Compound	Space group	Case	Method	Remark	Highest zone-center phonon [cm-1]
orthorhombic Ba2Lu2AgAuSe2Te4	Amm2, orthorhombic	-	PET-OMAD-S (machine-learned potential)	without LO-TO splitting	169
rhombohedral RbBiSeTe	R3m, rhombohedral	-	PET-MAD-S 1.6 (machine-learned potential)	without LO-TO splitting	141
orthorhombic K5H4Br	Immm, orthorhombic	same cell size and shape as K5H4Cl	r2SCAN	without LO-TO splitting	746
monoclinic Cu2Sc2SeSTe2	C2, monoclinic	same cell size and shape as Cu2Ga2SeSTe2	PBEsol	without LO-TO splitting	390
HfPdZn2	P4/mmm	-	HSE06	without LO-TO splitting	193
Sn4SSe7	P3m1	on the lattice of Pt4SSe7	r2SCAN+D3(BJ)	without LO-TO splitting	336
trigonal LiTlZrF6	P312, trigonal	-	HSE06	without LO-TO splitting	578
orthorhombic TiTa2Ru	Immm, orthorhombic	-	PET-MAD-S 1.6 (machine-learned potential)	without LO-TO splitting	258